Q: What does PET-MAD-S 1.6 (machine-learned potential) give for zinc-blende Si₀.₅Ge₀.₅ [F4̄3m] (+1.6% biaxial strain in the (001) plane)?
A: The energy relative to the unstrained cell is 4.477 meV/atom and the mean in-plane stress, positive in tension is 2.010 GPa.

Task: estimate the PET-OMat-S (machine-learned potential) result for tetragonal Ga₂NAs [P4̄m2] (remark: without LO-TO splitting).
Answer: highest zone-center phonon frequency 443 cm-1

Q: What does DFT-PBE give for tetragonal PbTiO₃ [P4mm] (remark: doubtful: it relaxed to a cell whose proportions differ from the given one's by over 8%)?
A: The calculated band gap is 1.90 eV.

Q: What does DFT-PBEsol give for monoclinic K₄AgAuBi₂ [C2/m] (+1% biaxial strain in the (100) plane)?
A: The hole mass (harmonic mean over directions) is 1.131 m_e, the energy relative to the unstrained cell is 0.467 meV/atom and the mean in-plane stress, positive in tension is 0.236 GPa.

Task: estimate the rigid-ion Morse (force field) result for monoclinic ordered Sn₀.₂₅Si₀.₇₅O₂ [C2].
Answer: shear modulus (Hill average) 21.70 GPa and Young's modulus (Hill average) 37.76 GPa

Q: What does GW (G₀W₀@LDA) give for tetragonal BaTiO₃ [P4mm]?
A: The calculated band gap is 3.35 eV.
In experiments on it, the band gap is 3.4 eV.

Task: estimate the rev-vdW-DF2 result for tetragonal Pb₃ZrSn₂O₉ [P4mm] (on the lattice of Pb3ZrTi2O9).
Answer: mean distance to the nearest neighbour 2.116 Å and mean distance from the Sn site to its first shell of neighbours 1.988 Å

Q: What does MACE-MPA-0 (machine-learned potential) give for tetragonal Ba₂PbHfO₆ [P4/mmm]?
A: The elastic constant C44 is 64.52 GPa.